Computed values

crystal, system, method, remark, result
free pair of neutral zirconium and thallium atoms, "spin-polarized (unrestricted), lowest state found", scalar-relativistic ωB97M-V, unlike r2SCAN's, net number of unpaired spins (0.8 Å apart) 1; net number of unpaired spins (1.3 Å apart) 3; net number of unpaired spins (1.4 Å apart) 3; net number of unpaired spins (1.5 Å apart) 3; net number of unpaired spins (1.8 Å apart) 1; net number of unpaired spins (2 Å apart) 1
free pair of neutral silicon and bismuth atoms, "spin-polarized (unrestricted), lowest state found", scalar-relativistic r²SCAN, -, net number of unpaired spins (0.25 Å apart) 3; net number of unpaired spins (0.3 Å apart) 3; net number of unpaired spins (0.35 Å apart) 3; net number of unpaired spins (0.4 Å apart) 3; net number of unpaired spins (0.45 Å apart) 3; net number of unpaired spins (0.5 Å apart) 3